- Y8P4Se3S (R-3m): r²SCAN DOS-weighted average of E − E_F over occupied S 3p states -4.92 eV
- Ni4LaP2 (P42/mnm): r²SCAN DOS-weighted average of E − E_F over occupied P 3p states -4.54 eV
- Cu3AsSe4 (Pmn21): r²SCAN DOS-weighted average of E − E_F over occupied Se 4p states -3.98 eV
- BiHfSe (P3m1): r²SCAN+rVV10 DOS-weighted average of E − E_F over occupied Se 4p states -3.70 eV
- Bi3Y8SbTe4 (R-3m): r²SCAN+rVV10 DOS-weighted average of E − E_F over occupied Sb 5s states -10.05 eV, antimony 5p occupation number per atom 3.9, DOS-weighted average of E − E_F over occupied Sb 5p states -3.13 eV, tellurium 5s occupation number per atom 1.6, DOS-weighted average of E − E_F over occupied Te 5s states -12.83 eV, tellurium 5p occupation number per atom 4.6
- InRbTe (Cmcm): r²SCAN+rVV10 DOS-weighted average of E − E_F over occupied Te 5s states -11.17 eV, tellurium 5p occupation number per atom 4.8, DOS-weighted average of E − E_F over occupied Te 5p states -2.55 eV
- Ag2GeAsSe4 (P1): r²SCAN DOS-weighted average of E − E_F over occupied As 4s states -10.71 eV, arsenic 4p occupation number per atom 2.8, selenium 4p occupation number per atom 4.5, DOS-weighted average of E − E_F over occupied Se 4p states -3.15 eV
- ThGeS (I4/mmm): r²SCAN DOS-weighted average of E − E_F over occupied Ge 4p states -2.47 eV, sulfur 3p occupation number per atom 4.5, DOS-weighted average of E − E_F over occupied S 3p states -4.26 eV
- AgAsSe (Pnma): r²SCAN+rVV10 DOS-weighted average of E − E_F over occupied Se 4p states -3.47 eV
- Tl3HgSe2 (C2/m): r²SCAN+rVV10 DOS-weighted average of E − E_F over occupied Se 4p states -2.62 eV
- GaKSb (Pmmn): r²SCAN+rVV10 DOS-weighted average of E − E_F over occupied Sb 5s states -9.63 eV, antimony 5p occupation number per atom 3.7, DOS-weighted average of E − E_F over occupied Sb 5p states -3.10 eV
- Pa3LiRb4S8 (R-3m): r²SCAN+rVV10 DOS-weighted average of E − E_F over occupied S 3p states -3.81 eV
- Bi2La4SbP (P2/m): r²SCAN+rVV10 DOS-weighted average of E − E_F over occupied P 3p states -1.98 eV
- La8Sb4AsTe3 (R-3m): r²SCAN+rVV10 DOS-weighted average of E − E_F over occupied Te 5s states -12.03 eV, tellurium 5p occupation number per atom 4.4, DOS-weighted average of E − E_F over occupied Te 5p states -3.81 eV
- La2CuTe4 (P21): r²SCAN+rVV10 DOS-weighted average of E − E_F over occupied Te 5s states -11.52 eV, tellurium 5p occupation number per atom 4.4, DOS-weighted average of E − E_F over occupied Te 5p states -3.13 eV
- AuIn2Te4 (P3m1): r²SCAN+rVV10 DOS-weighted average of E − E_F over occupied Te 5s states -11.32 eV, tellurium 5p occupation number per atom 4.3, DOS-weighted average of E − E_F over occupied Te 5p states -2.80 eV
- InGe2SbTe5 (P3m1): r²SCAN+rVV10 DOS-weighted average of E − E_F over occupied Te 5p states -3.10 eV
- RhY2As2 (P63/mmc): r²SCAN DOS-weighted average of E − E_F over occupied As 4p states -2.86 eV
- Ni3La2P4 (P-4m2): r²SCAN DOS-weighted average of E − E_F over occupied P 3p states -4.10 eV
- LaTeS (P4/nmm): r²SCAN+rVV10 DOS-weighted average of E − E_F over occupied Te 5p states -4.00 eV, sulfur 3p occupation number per atom 4.7, DOS-weighted average of E − E_F over occupied S 3p states -3.75 eV
- SnPuTl2Te4 (P2/m): r²SCAN+rVV10 DOS-weighted average of E − E_F over occupied Te 5p states -2.12 eV
- UK3Rb2S6 (C2/m): r²SCAN+rVV10 DOS-weighted average of E − E_F over occupied U 5f states -0.92 eV, sulfur 3p occupation number per atom 4.7, DOS-weighted average of E − E_F over occupied S 3p states -1.25 eV
- PuCd2K2Te4 (C2/m): r²SCAN+rVV10 DOS-weighted average of E − E_F over occupied Pu 5f states -0.60 eV, tellurium 5s occupation number per atom 1.8, DOS-weighted average of E − E_F over occupied Te 5s states -12.26 eV, tellurium 5p occupation number per atom 4.9, DOS-weighted average of E − E_F over occupied Te 5p states -3.63 eV
- Y4AsS3 (Pm-3m): r²SCAN DOS-weighted average of E − E_F over occupied S 3p states -5.46 eV